Calculated properties

Q: What does DFT-r2SCAN give for Ni substituting for Al in MoSi2-type Au2Al (space group I4/mmm) (1 in 9)?
A: The energy of substitution is 1.13 eV.

Q: What does DFT-PBEsol give for an Au-on-Pd substitution (12-fold site) in ZrPd7As2 (space group Fmmm) (site fraction 1/21)?
A: The energy of substitution is 0.67 eV.

Task: estimate the DFT-r2SCAN result for an As-on-O substitution in zincblende ZnO (site fraction 1/16) (remark: doubtful).
Answer: energy of substitution 5.45 eV

Q: What does SevenNet-l3i5 (machine-learned potential) give for S substituting for O in Sr3GeO (space group Pnma) (1 in 8)?
A: The energy of substitution is 2.13 eV.

Q: What does DFT-r2SCAN give for a C-on-P substitution in YCo2SiP (space group I4mm) (site fraction 1/5) (remark: doubtful: this method may have relaxed the cell to another structure than the given one)?
A: The energy of substitution is 3.15 eV.

Q: What does DFT-r2SCAN give for a Ru-on-Ta substitution (site 1 of 2) in 6R-TaSe2 (site fraction 1/8) (remark: doubtful: it includes the strain energy of another functional's geometry)?
A: The energy of substitution is 0.78 eV.

Task: estimate the DFT-HSE06 result for a Zn-on-Al substitution in LiAlTe2 (space group I-42d) (site fraction 1/10) (remark: doubtful: it includes the strain energy of another functional's geometry).
Answer: energy of substitution 1.63 eV

Task: estimate the r²SCAN+D4 result for Cd substituting for Hg (site 2 of 2) in BeHg3Te4 (space group I-42m) (1 in 12) (remark: doubtful: it includes the strain energy of another functional's geometry).
Answer: energy of substitution -0.71 eV

Task: estimate the SOGGA result for a Ga-on-Zn substitution in Nb3Zn (space group Pm-3n) (site fraction 1/8).
Answer: energy of substitution -0.93 eV

Task: estimate the DFT-PBEsol result for a Zn-on-In substitution in TaRu2In (space group P4/mmm) (site fraction 1/8).
Answer: energy of substitution -0.27 eV

Task: estimate the DFT-r2SCAN result for W substituting for Ta in TaNi6Zn (space group P4/mmm) (1 in 4).
Answer: energy of substitution 1.03 eV

Q: What does DFT-r2SCAN give for a Ta-on-Zr substitution in ZrZn3 (space group Pm-3m) (site fraction 1/8)?
A: The energy of substitution is 0.77 eV.

Task: estimate the DFT-HSE06 result for a Si-on-N substitution in K2N2F (space group P-1) (site fraction 1/14) (remark: doubtful: the cell isn't fully relaxed).
Answer: energy of substitution 0.64 eV

Q: What does DFT-HSE06 give for Cu substituting for Ni in Sc3NiAu2 (space group P4/mmm) (1 in 4)?
A: The energy of substitution is 0.38 eV.

Q: What does DFT-PBEsol give for a Si-on-As substitution in Ti4N2AsSb (space group P-6m2) (site fraction 1/4)?
A: The energy of substitution is 0.81 eV.

Q: What does r²SCAN+SOC give for a Pb-on-Sn substitution in In7Sn2 (space group P-31m) (site fraction 1/6) (remark: doubtful: it includes the strain energy of another functional's geometry)?
A: The energy of substitution is -0.14 eV.

Task: estimate the DFT-r2SCAN result for an In-on-Ge substitution in stannite Cu2ZnGeTe4 (site fraction 1/4).
Answer: energy of substitution -0.92 eV

Task: estimate the DFT-r2SCAN result for a W-on-Ti substitution in ScTi2Al4 (space group I4/mmm) (site fraction 1/8).
Answer: energy of substitution 0.29 eV

Q: What does r²SCAN+rVV10 give for a S-on-O substitution (next to 1 Mn and 2 Ti) in TiMnO4 (space group P21/c) (site fraction 1/24)?
A: The energy of substitution is 4.71 eV.

Q: What does DFT (LDA) give for an O-on-F substitution (next to 1 Sn) in Rb2PbSnF6 (space group R3) (site fraction 1/24) (remark: doubtful: it includes the strain energy of another functional's geometry)?
A: The energy of substitution is 2.09 eV.

Task: estimate the LAK result for Re substituting for V in scheelite-type ScVO4 (space group I41/a) (1 in 8) (remark: doubtful: it includes the strain energy of another functional's geometry).
Answer: energy of substitution 3.85 eV

Q: What does DFT-PBEsol give for an In-on-Ga substitution in AgZn2GaSe4 (space group Pm) (site fraction 1/4)?
A: The energy of substitution is 0.07 eV.

Q: What does DFT-HSE06 give for a Ge-on-Nb substitution in KNbO3 (space group Amm2) (site fraction 1/8) (remark: doubtful: it includes the strain energy of another functional's geometry)?
A: The energy of substitution is 7.77 eV.

Q: What does SCAN+rVV10 give for a Si-on-Ga substitution (site 3 of 4) in ordered In0.5Ga0.5P0.375As0.625 (space group P3m1) (site fraction 1/12) (remark: doubtful: it includes the strain energy of another functional's geometry)?
A: The energy of substitution is 1.33 eV.

Q: What does DFT-PBEsol give for a Te-on-Nb substitution in fergusonite GdNbO4 (site fraction 1/4)?
A: The energy of substitution is 7.02 eV.

Task: estimate the BEEF-vdW result for a Se-on-O substitution (next to 2 Cu) in Sr2CuO3 (space group Immm) (site fraction 1/15) (remark: doubtful: it includes the strain energy of another functional's geometry).
Answer: energy of substitution 3.70 eV

Q: What does PET-OMAD-S (machine-learned potential) give for an Al-on-Zn substitution (site 2 of 2) in ZrPd5Zn4 (space group P4/mmm) (site fraction 1/16)?
A: The energy of substitution is -0.70 eV.

Task: estimate the r²SCAN+rVV10 result for a Pt-on-Ir substitution (9-fold site) in Ir5Sn7 (space group I4mm) (site fraction 1/15).
Answer: energy of substitution -0.33 eV

Q: What does r²SCAN+rVV10 give for a Ni-on-Rh substitution in Li3RhH4 (space group Cmcm) (site fraction 1/8)?
A: The energy of substitution is 1.19 eV.

Q: What does DFT-r2SCAN give for Ti substituting for Mo (site 2 of 2) in Mo2Ir5Pt (space group Amm2) (1 in 8)?
A: The energy of substitution is -2.17 eV.

Task: estimate the vdW-DF3-opt2 result for a La-on-Ba substitution in BaAg2Sn2 (space group I4/mmm) (site fraction 1/5) (remark: doubtful: it includes the strain energy of another functional's geometry).
Answer: energy of substitution 0.11 eV

Q: What does HSE06+D3(BJ) give for an In-on-Sn substitution in Sr2SnI6 (space group R-3m) (site fraction 1/4)?
A: The energy of substitution is 0.41 eV.